compound  system  functional  remark  desorption energy of the etch product [eV]
bare (100) facet of MgO  reaction MgCl2(PMe3)2* + 2 H* (on O) → Mg vacancy holding 2 H + MgCl2(PMe3)2(g) at a top Mg atom (originally bonded to 5 O), simulation cell with a 1.41 nm² cross-section parallel to the surface  rev-vdW-DF2//r2SCAN+rVV10  not checked against measurements; a state may be metastable  2.29